Q: What does PET-OMat-S (machine-learned potential) give for rhombohedral Mg2SnGeO6 in R3?
A: The lowest zone-centre optic mode frequency (negative when imaginary) is 160.9 cm⁻¹.

Task: estimate the PET-OMAD-S+D3(BJ) (machine-learned potential) result for rhombohedral HgZnSeTe in R3m (+2% strain along the [11-20] axis, no transverse cell relaxation).
Answer: lowest zone-centre optic mode frequency (negative when imaginary) 26.35 cm⁻¹

Task: estimate the DFT (PBEsol) result for ScInGaN3 in Imm2.
Answer: lowest zone-centre optic mode frequency (negative when imaginary) 113.9 cm⁻¹, average electronic part of the relative permittivity 6.972 and n_avg (long-wavelength limit, mean over directions) 2.640

Q: What does SevenNet-0 (machine-learned potential) give for In4P3As in Cm?
A: The lowest zone-centre optic mode frequency (negative when imaginary) is 58.25 cm⁻¹.